Computed values

Crystal  Functional  Remark  Result
junction between SrxPb1−xZrO3 (x = 0.5) and PbSnO3 on a (001) PbSnO3 substrate  a dielectric-dependent hybrid + spin-orbit coupling  this method failed a lab check: barrier for electrons  conduction band offset ΔEc (positive if lower in Sr0.5Pb0.5ZrO3) -1.512 eV
junction between AlxGa1−xAs (x = 0.6875) and InxGa1−xP (x = 0.6875) on a (110) GaAs substrate  HSE06 + spin-orbit coupling  -  conduction band offset ΔEc (positive if lower in Al0.6875Ga0.3125As) -0.235 eV; valence band offset ΔEv (positive if lower in In0.6875Ga0.3125P) -0.021 eV; calculated band gap Eg of Al0.6875Ga0.3125As 1.950 eV; calculated band gap Eg of In0.6875Ga0.3125P 1.693 eV